At the HSE06 level, Se substituting for O (site 1 of 5) in BaMgTe2O7 (Ama2) (1 in 28) shows a lattice constant a of 5.640 Å, a lattice constant b of 15.70 Å, a lattice constant c of 7.312 Å, a mean distance from the doped site to its 2 nearest neighbours of 2.560 Å and a change in volume per atom of 3.429 %.
At the r2SCAN level, TiTa6Nb2 (P-3m1, no. 164) shows a lattice constant a of 4.647 Å and a lattice constant c of 8.621 Å.
At the r2SCAN level, germanium at the aluminum position in CuAlSTe (I212121, no. 24) (1 in 8) shows a lattice constant a of 5.714 Å, a lattice constant b of 5.705 Å, a lattice constant c of 11.21 Å, a mean distance from the doped site to its 4 nearest neighbours of 2.588 Å and a change in volume per atom of 0.982 %.
At the r2SCAN level, Ca2PdCu4Ge3 (P-4m2, no. 115) shows a lattice constant a of 4.110 Å and a lattice constant c of 10.16 Å.